Simulation summary

GGA-PBEsol run on Au2Al, (001) film, about 11 Å thick, with Zn for the outermost Au finished: mean distance to the nearest neighbour = 2.679 Å, height between the outermost atoms = 9.111 Å, distance from a replaced site to the nearest atom of the rest of the film = 2.719 Å
r²SCAN run on AgCu8 (R-3), (10-11) surface, 11.3 Å film finished: mean distance to the nearest neighbour = 2.481 Å, distance between the film's outermost nuclei = 10.56 Å, shortest distance between two atoms = 2.391 Å
HSE run on KMnSbI6 (11-20) surface (P312, no. 149), 7.6 Å film finished: mean distance to the nearest neighbour = 2.822 Å, distance between the film's outermost nuclei = 6.866 Å, shortest distance between two atoms = 2.638 Å
r²SCAN run on Nb2MoGa2 (100) surface (P4/mbm, no. 127), 6.7 Å film finished: mean distance to the nearest neighbour = 2.601 Å, distance between the film's outermost nuclei = 5.708 Å, shortest distance between two atoms = 2.564 Å
r²SCAN run on YCr6Ge6 (10-11) surface (P6/mmm, no. 191), 11.6 Å film finished: mean distance to the nearest neighbour = 2.477 Å, distance between the film's outermost nuclei = 10.68 Å, shortest distance between two atoms = 2.295 Å
HSE run on YAgS2 (001) surface (P-421m, no. 113), 16.3 Å film finished: mean distance to the nearest neighbour = 2.615 Å, distance between the film's outermost nuclei = 14.52 Å, shortest distance between two atoms = 2.565 Å
GGA-PBEsol run on KFeAs (100) surface (P4/nmm, no. 129), 7.7 Å film finished: mean distance to the nearest neighbour = 2.605 Å, distance between the film's outermost nuclei = 6.600 Å, shortest distance between two atoms = 2.256 Å
r²SCAN run on CsVSSe2 (010) surface (P-1, no. 2), 13.1 Å film finished: mean distance to the nearest neighbour = 2.536 Å, distance between the film's outermost nuclei = 12.17 Å, shortest distance between two atoms = 2.196 Å
r²SCAN run on IrPt2 (P-3m1), (10-10) surface, 21.5 Å film finished: mean distance to the nearest neighbour = 2.694 Å, distance between the film's outermost nuclei = 20.60 Å, shortest distance between two atoms = 2.618 Å
GGA-PBEsol run on Pd2Zn5, (100)-oriented film, about 13 Å thick, with Hg for the outermost Zn finished: mean distance to the nearest neighbour = 2.579 Å, height between the outermost atoms = 13.13 Å, distance from a replaced site to the nearest atom of the rest of the film = 2.653 Å
GGA-PBEsol run on Sn5Se6 (010) surface (C2/m, no. 12), 12.3 Å film finished: mean distance to the nearest neighbour = 2.733 Å, distance between the film's outermost nuclei = 10.19 Å, shortest distance between two atoms = 2.564 Å
r²SCAN run on Ba2Ca3Ag2 (110) surface (C2/m, no. 12), 12.6 Å film finished: mean distance to the nearest neighbour = 3.160 Å, distance between the film's outermost nuclei = 11.38 Å, shortest distance between two atoms = 3.041 Å